Computed values

a-SiO2 (4.1 OH/nm²), reaction O-[C4H12NSi]* + Hf(MeCp)2Me2 → O-Hf(MeCp)2Me* + [C4H12NSi]Me (Hf(MeCp)2Me2 = dimethylbis(methylcyclopentadienyl)hafnium) at a full inhibitor layer of bis(dimethylamino)dimethylsilane (bound by SiMe2(NMe2)2 + H* → SiC4H12N* + C2H7N; 2.1 per nm²), A = 1.45 nm² per cell
functional: ωB97M-V//r²SCAN+rVV10
remark: not checked against measurements; one patch of a glass that a learned potential made; the slab has a lower form
reaction energy from the separated reactants to the adsorbed products: -0.15 eV
ΔE_rxn (separated reactants → separated products): -0.33 eV

CH2C(O)O* → CHC(O)O* + H* on Mo(321)
functional: rev-vdW-DF2
d(C–H) at the transition state for the bond being cleaved: 1.63 Å
ν_imag of the transition state (magnitude, slab frozen): 1012 cm^-1
transition-state net Bader charge of the adsorbate: -1.69 e
zero-point energy contribution to the forward activation barrier: -0.15 eV

wurtzite Zn0.67Mg0.33O:Al with 12.5% cation-site substitution and 6.25% of cation sites vacant for charge compensation, fully relaxed, single Zn23Mg16Al6O48 SQS
functional: r²SCAN+rVV10
Q_Bader(Zn), mean: 1.28 e
Q_Bader(Mg), mean: 1.74 e
Q_Bader(Al), mean: 2.57 e
Q_Bader(O), mean: -1.51 e

an isolated pair of neutral Al and Sb atoms, lowest electronic state found, head-on collision, by centre-of-mass energy
functional: scalar-relativistic r²SCAN
remark: not checked against measurements
distance of closest approach at 1000 eV: 0.541 Å

monoclinic HfO2 (P21/c), Mg on Hf's site next to interstitial H, charge -1, C1 symmetry, local vibrational mode: the 3rd highest of 3, a bend or wag of H across its bond to O
functional: RPBE at r²SCAN's lattice
remark: its lab check passed, but had no case like this; may lie within the host's longitudinal optical band
wave number within the harmonic approximation: 861 cm^-1

polar orthorhombic (Pca21) Hf0.5Zr0.5O2 with B on 12.5% of the cation sites and compensating vacancies on 3.12% of the O sites, σ = 0, Hf14Zr14B4O62 SQS (one configuration), homogeneous P reversal through Pbcm, O anions traversing the metal planes
functional: r²SCAN+rVV10
remark: not checked against measurements
ΔEsw (switching barrier): 221.3 meV per formula unit
end-point energy difference of the switching path (final minus initial) at fixed dopant arrangement: -7.4 meV per formula unit
½ΔP on switching, c-axis component: 79.1 μC/cm²

two-atom system of uncharged He and F in free space, most stable electronic state found, plus sign indicates excess positive charge on the F side
functional: scalar-relativistic r²SCAN
μ at 0.05 Å separation: 0.33 D
μ at 0.07 Å separation: 0.74 D
μ at 0.1 Å separation: 1.64 D
μ at 0.125 Å separation: 2.41 D
μ at 0.15 Å separation: 2.99 D
μ at 0.2 Å separation: 3.46 D

isolated slab of 6 cation layers cut parallel to the (100) plane of β-Ga2O3 (space group C2/m), 2×1 slab supercell, top and bottom each binding 4 HF per 35 Å² cell, (hkl) in the 12.2 × 3.0 × 5.8 Å setting
functional: PBEsol on r²SCAN+rVV10 geometries
remark: not checked against measurements
surface energy (mean of both faces, relative to the crystal and free HF at 0 K): -0.84 J/m2
energy relative to the bulk β (C2/m) phase and free HF at 0 K: -155.0 meV per cation
[E(slab + n HF) − E(bare slab) − n E(HF)]/n: -0.790 eV